First-principles data

V_O+NH near the interface of amorphous HfO2 on amorphous In2O3, depth in a-HfO2 = 2.0 Å, relative to interface 1
functional: r2SCAN
remark: one site in one model; the passivant doesn't stay bonded at the defect; the defect moves or rebonds away from this site; a nearby site is lower; a lower state of another sort isn't counted; includes a wider rearrangement of the stack; the same calculation in HSE06 missed its lab check
ε(+6/+4) − E_VBM, a-In2O3: 0.33 eV